Simulation summary

crystal; space group; case; theory; remark; result
diamond-cubic Ge; -; single vacancy complexed with a F interstitial (V_Ge–F_i), minimum-energy configuration at every charge state; r2SCAN; the spin is unsure; "P_min (q = -1, E_F at VBM), lowest principal value of the elastic dipole tensor P_ij (P > 0 for expansion) -5.4 eV; intermediate principal value of the elastic dipole tensor (positive = expansive) for charge state -1, Fermi level at the VBM -3.5 eV; largest elastic dipole eigenvalue at charge -1, Fermi energy at the valence-band maximum (positive if the lattice expands) 6.3 eV"
cubic Sc2O3; Ia-3; substitutional Ge on the Sc site complexed with a Sc vacancy (Ge_Sc–V_Sc), at the global minimum of its migration energy profile; PBEsol; "a rival form or path lies close; not checked against measurements"; "P_min (q = -2, E_F at VBM), lowest principal value of the elastic dipole tensor P_ij (P > 0 for expansion) -0.2 eV; intermediate principal value of the elastic dipole tensor (positive = expansive) for charge state -2, Fermi level at the VBM 0.8 eV; largest elastic dipole eigenvalue at charge -2, Fermi energy at the valence-band maximum (positive if the lattice expands) 5.0 eV"
cubic MgO (magnesium oxide); Fm-3m; substitutional B on the Mg site complexed with substitutional Li on the Mg site (B_Mg–Li_Mg), minimum-energy configuration at every charge state; HSEsol; "the supercell may bias an open shell's anisotropy; not checked against measurements"; "P_min (q = +1, E_F at VBM), lowest principal value of the elastic dipole tensor P_ij (P > 0 for expansion) -1.6 eV; intermediate principal value of the elastic dipole tensor (positive = expansive) for charge state +1, Fermi level at the VBM -1.1 eV; largest elastic dipole eigenvalue at charge +1, Fermi energy at the valence-band maximum (positive if the lattice expands) 6.7 eV"
β-Ga2O3; -; substitutional C on the O site complexed with substitutional Fe on the Ga site (C_O–Fe_Ga), minimum-energy configuration at every charge state; r2SCAN; "the pair may not be bound; the supercell may bias an open shell's anisotropy; not checked against measurements"; "minimum principal component of the elastic dipole tensor for q = 0 (positive = expansive) -3.9 eV; median of the three elastic dipole tensor eigenvalues for the defect with charge 0 (positive when the crystal tends to expand) 10.6 eV; P_1 in the 0 charge state (elastic dipole principal values ordered P_1 ≥ P_2 ≥ P_3, positive for dilatation of the crystal) 13.1 eV"
zircon-type HfSiO4; -; substitutional N on the O site complexed with a H interstitial (N_O–H_i), minimum-energy configuration at every charge state; DD-r2SCAN; not checked against measurements; "minimum principal component of the elastic dipole tensor for q = 0 (positive = expansive) 2.7 eV; median of the three elastic dipole tensor eigenvalues for the defect with charge 0 (positive when the crystal tends to expand) 4.2 eV; P_1 in the 0 charge state (elastic dipole principal values ordered P_1 ≥ P_2 ≥ P_3, positive for dilatation of the crystal) 7.5 eV"
rutile SnO2; P42/mnm; Zn on Sn's site next to interstitial H, in its lowest form at each charge; HSEsol; "the supercell may bias an open shell's anisotropy; not checked against measurements"; "minimum principal component of the elastic dipole tensor for q = 0 (positive = expansive) -2.8 eV; median of the three elastic dipole tensor eigenvalues for the defect with charge 0 (positive when the crystal tends to expand) 2.4 eV; P_1 in the 0 charge state (elastic dipole principal values ordered P_1 ≥ P_2 ≥ P_3, positive for dilatation of the crystal) 12.0 eV"
zinc-blende ZnSe; F-43m; vacancy of Se next to interstitial H, in its lowest form at each charge; HSE06; not checked against measurements; "P_min (q = +1, E_F at VBM), lowest principal value of the elastic dipole tensor P_ij (P > 0 for expansion) -4.0 eV; intermediate principal value of the elastic dipole tensor (positive = expansive) for charge state +1, Fermi level at the VBM 2.6 eV; largest elastic dipole eigenvalue at charge +1, Fermi energy at the valence-band maximum (positive if the lattice expands) 3.4 eV"
quartz (SiO2); P3221; substitutional Al on the Si site complexed with substitutional B on the Si site (Al_Si–B_Si), minimum-energy configuration at every charge state; r2SCAN; "the pair may not be bound; not checked against measurements"; "P_min (q = -2, E_F at VBM), lowest principal value of the elastic dipole tensor P_ij (P > 0 for expansion) -3.2 eV; intermediate principal value of the elastic dipole tensor (positive = expansive) for charge state -2, Fermi level at the VBM -2.5 eV; largest elastic dipole eigenvalue at charge -2, Fermi energy at the valence-band maximum (positive if the lattice expands) 2.1 eV"
quartz-type GeO2; -; substitutional Hf on the Ge site complexed with an O vacancy (Hf_Ge–V_O), minimum-energy configuration at every charge state; HSE06; not checked against measurements; "P_min (q = +2, E_F at VBM), lowest principal value of the elastic dipole tensor P_ij (P > 0 for expansion) -4.2 eV; intermediate principal value of the elastic dipole tensor (positive = expansive) for charge state +2, Fermi level at the VBM -0.4 eV; largest elastic dipole eigenvalue at charge +2, Fermi energy at the valence-band maximum (positive if the lattice expands) 8.5 eV"
rhombohedral LaAlO3; R-3c; substitutional N on the O site complexed with substitutional N on the O site (N_O–N_O), minimum-energy configuration at every charge state; DD-r2SCAN; "rough, as the host's stress is far from linear; the supercell may bias an open shell's anisotropy; not checked against measurements"; "P_min (q = +2, E_F at VBM), lowest principal value of the elastic dipole tensor P_ij (P > 0 for expansion) 4.0 eV; intermediate principal value of the elastic dipole tensor (positive = expansive) for charge state +2, Fermi level at the VBM 16.2 eV; largest elastic dipole eigenvalue at charge +2, Fermi energy at the valence-band maximum (positive if the lattice expands) 18.6 eV"
cubic BAs; F-43m; substitutional vanadium on the B site, minimum-energy configuration at every charge state; DD-r2SCAN; not checked against measurements; "P_min (q = -1, E_F at VBM), lowest principal value of the elastic dipole tensor P_ij (P > 0 for expansion) 10.9 eV; intermediate principal value of the elastic dipole tensor (positive = expansive) for charge state -1, Fermi level at the VBM 10.9 eV; largest elastic dipole eigenvalue at charge -1, Fermi energy at the valence-band maximum (positive if the lattice expands) 11.5 eV"
HfZrO4 (hafnium zirconium oxide); Pc; substitutional Al on the Zr site complexed with substitutional Ti on the Hf site (Al_Zr–Ti_Hf), atomically ordered alloy, global-minimum geometry for each charge state q; r2SCAN; "the supercell may bias an open shell's anisotropy; not checked against measurements"; "P_min (q = -2, E_F at VBM), lowest principal value of the elastic dipole tensor P_ij (P > 0 for expansion) -7.6 eV; intermediate principal value of the elastic dipole tensor (positive = expansive) for charge state -2, Fermi level at the VBM -0.8 eV; largest elastic dipole eigenvalue at charge -2, Fermi energy at the valence-band maximum (positive if the lattice expands) 4.7 eV"
baddeleyite-type HfO2; -; substitutional Sc on the Hf site complexed with substitutional W on the Hf site (Sc_Hf–W_Hf), minimum-energy configuration at every charge state; DD-r2SCAN; not checked against measurements; "P_min (q = +1, E_F at VBM), lowest principal value of the elastic dipole tensor P_ij (P > 0 for expansion) -11.4 eV; intermediate principal value of the elastic dipole tensor (positive = expansive) for charge state +1, Fermi level at the VBM -7.9 eV; largest elastic dipole eigenvalue at charge +1, Fermi energy at the valence-band maximum (positive if the lattice expands) -5.5 eV"
wurtzite BeO; -; Zn interstitial (Zn_i), at the global minimum of its migration energy profile; PBEsol; not checked against measurements; "P_min (q = +2, E_F at VBM), lowest principal value of the elastic dipole tensor P_ij (P > 0 for expansion) 16.1 eV; intermediate principal value of the elastic dipole tensor (positive = expansive) for charge state +2, Fermi level at the VBM 18.0 eV; largest elastic dipole eigenvalue at charge +2, Fermi energy at the valence-band maximum (positive if the lattice expands) 31.2 eV"
zinc-blende GaAs; -; antisite Ga on the As sublattice complexed with an As vacancy (Ga_As–V_As), minimum-energy configuration at every charge state; r2SCAN; -; "minimum principal component of the elastic dipole tensor for q = 0 (positive = expansive) -11.5 eV; median of the three elastic dipole tensor eigenvalues for the defect with charge 0 (positive when the crystal tends to expand) -2.3 eV; P_1 in the 0 charge state (elastic dipole principal values ordered P_1 ≥ P_2 ≥ P_3, positive for dilatation of the crystal) 3.1 eV"
wurtzite AlN; P63mc; C on N's site next to Y on Al's site, in its lowest form at each charge; HSE06; "the pair may not be bound; not checked against measurements"; "P_min (q = -1, E_F at VBM), lowest principal value of the elastic dipole tensor P_ij (P > 0 for expansion) 7.3 eV; intermediate principal value of the elastic dipole tensor (positive = expansive) for charge state -1, Fermi level at the VBM 30.0 eV; largest elastic dipole eigenvalue at charge -1, Fermi energy at the valence-band maximum (positive if the lattice expands) 30.0 eV"
monoclinic ZrO2; P21/c; substitutional Mo on the Zr site (Mo_Zr), minimum-energy configuration at every charge state; DD-r2SCAN; "the supercell may bias an open shell's anisotropy; not checked against measurements"; "P_min (q = +1, E_F at VBM), lowest principal value of the elastic dipole tensor P_ij (P > 0 for expansion) -11.1 eV; intermediate principal value of the elastic dipole tensor (positive = expansive) for charge state +1, Fermi level at the VBM -6.7 eV; largest elastic dipole eigenvalue at charge +1, Fermi energy at the valence-band maximum (positive if the lattice expands) -3.6 eV"
wurtzite GaN; -; substitutional Fe on the Ga site complexed with substitutional Zn on the Ga site (Fe_Ga–Zn_Ga), minimum-energy configuration at every charge state; HSE06; not checked against measurements; "P_min (q = -1, E_F at VBM), lowest principal value of the elastic dipole tensor P_ij (P > 0 for expansion) 3.1 eV; intermediate principal value of the elastic dipole tensor (positive = expansive) for charge state -1, Fermi level at the VBM 3.1 eV; largest elastic dipole eigenvalue at charge -1, Fermi energy at the valence-band maximum (positive if the lattice expands) 4.6 eV"
4H-SiC; P63mc; As on Si's site next to Sc on Si's site, in its lowest form at each charge; DD-r2SCAN; not checked against measurements; "minimum principal component of the elastic dipole tensor for q = 0 (positive = expansive) 12.5 eV; median of the three elastic dipole tensor eigenvalues for the defect with charge 0 (positive when the crystal tends to expand) 19.3 eV; P_1 in the 0 charge state (elastic dipole principal values ordered P_1 ≥ P_2 ≥ P_3, positive for dilatation of the crystal) 19.3 eV"
cuprite (Cu2O); -; substitutional Mg on the Cu site complexed with a Cu vacancy (Mg_Cu–V_Cu), minimum-energy configuration at every charge state; HSE06; not checked against measurements; "minimum principal component of the elastic dipole tensor for q = 0 (positive = expansive) -16.9 eV; median of the three elastic dipole tensor eigenvalues for the defect with charge 0 (positive when the crystal tends to expand) -11.9 eV; P_1 in the 0 charge state (elastic dipole principal values ordered P_1 ≥ P_2 ≥ P_3, positive for dilatation of the crystal) -10.5 eV"
CuAu-I ordered InGaAs2; P-4m2; substitutional Ir on the Ga site (Ir_Ga), atomically ordered alloy, global-minimum geometry for each charge state q; r2SCAN; "the spin is unsure; not checked against measurements"; "minimum principal component of the elastic dipole tensor for q = 0 (positive = expansive) -4.3 eV; median of the three elastic dipole tensor eigenvalues for the defect with charge 0 (positive when the crystal tends to expand) 0.3 eV; P_1 in the 0 charge state (elastic dipole principal values ordered P_1 ≥ P_2 ≥ P_3, positive for dilatation of the crystal) 0.3 eV"
wurtzite ZnO; P63mc; substitutional Cu on the Zn site complexed with substitutional Ga on the Zn site (Cu_Zn–Ga_Zn), minimum-energy configuration at every charge state; HSE06; not checked against measurements; "P_min (q = +1, E_F at VBM), lowest principal value of the elastic dipole tensor P_ij (P > 0 for expansion) -1.5 eV; intermediate principal value of the elastic dipole tensor (positive = expansive) for charge state +1, Fermi level at the VBM 1.0 eV; largest elastic dipole eigenvalue at charge +1, Fermi energy at the valence-band maximum (positive if the lattice expands) 2.6 eV"
sinoite (Si2N2O); -; substitutional Al on the Si site complexed with a N vacancy (Al_Si–V_N), minimum-energy configuration at every charge state; DD-r2SCAN; not checked against measurements; "minimum principal component of the elastic dipole tensor for q = 0 (positive = expansive) -7.0 eV; median of the three elastic dipole tensor eigenvalues for the defect with charge 0 (positive when the crystal tends to expand) 0.5 eV; P_1 in the 0 charge state (elastic dipole principal values ordered P_1 ≥ P_2 ≥ P_3, positive for dilatation of the crystal) 5.9 eV"
zinc-blende InP; F-43m; antisite P on the In sublattice complexed with substitutional Se on the P site (P_In–Se_P), minimum-energy configuration at every charge state; DD-r2SCAN; -; "P_min (q = +1, E_F at VBM), lowest principal value of the elastic dipole tensor P_ij (P > 0 for expansion) -5.9 eV; intermediate principal value of the elastic dipole tensor (positive = expansive) for charge state +1, Fermi level at the VBM -5.9 eV; largest elastic dipole eigenvalue at charge +1, Fermi energy at the valence-band maximum (positive if the lattice expands) 11.5 eV"